compound	theory	spacing [Å]
Ni (111)/BaO (001) interface	r2SCAN+rVV10	2.48
Zr(0001) on ThO2(110) (fluorite structure)	r2SCAN+rVV10	2.40
RuAl (110)/polar orthorhombic hafnia-type ZrO2 (110) interface	r2SCAN+rVV10	1.80
Ti(0001) on Sr-ended SrHfO3(010) (orthorhombic perovskite structure)	r2SCAN+rVV10	2.48
Ru(0001) on LiF(001) (rock salt structure)	r2SCAN+rVV10	2.94
Cu(111) on NbN(110) (rock salt structure)	r2SCAN+rVV10	2.16
Pt (111)/La2SiO5 (−101) interface	r2SCAN+rVV10	2.05
TiAl(101) on Al2O3(0001) (corundum structure)	r2SCAN+rVV10	2.12
TiAl(101) on TiO2-ended SrTiO3(001) (cubic perovskite structure)	r2SCAN+rVV10	1.40
Au(111) on PbF2(111) (fluorite structure)	r2SCAN+rVV10	2.64
Ag (111)/baddeleyite-type ZrO2 (−111) interface	r2SCAN+rVV10	2.07
CuZn (110)/Sr-terminated SrHfO3 (101) interface	r2SCAN+rVV10	2.57
CuAu (101)/WO3 (001) interface	r2SCAN+rVV10	1.80
Cu (001)/Y2O3 (110) interface	r2SCAN+rVV10	2.09
Au (001)/LaAlO3 (11−20) interface	r2SCAN+rVV10	2.01
Re (0001)/Si-terminated La2SiO5 (010) interface	r2SCAN+rVV10	2.10
Rh(001) on SiO2(001) (α-cristobalite structure)	r2SCAN+rVV10	1.52
Tl (0001)/β-gallia-type Al2O3 (100) interface	r2SCAN+rVV10	3.17
Cr (110)/baddeleyite-type HfO2 (−111) interface	r2SCAN+rVV10	1.36
Cu (001)/CaO (110) interface	r2SCAN+rVV10	2.27
Rh (001)/β-gallia-type Ga2O3 (010) interface	r2SCAN+rVV10	1.52
Pd (001)/ZrO2-terminated BaZrO3 (001) interface	r2SCAN+rVV10	2.23
Sb (0001)/B2O3 (01−11) interface	r2SCAN+rVV10	3.11
Os(0001) on WO3(010) (monoclinic tungsten trioxide structure)	r2SCAN+rVV10	1.94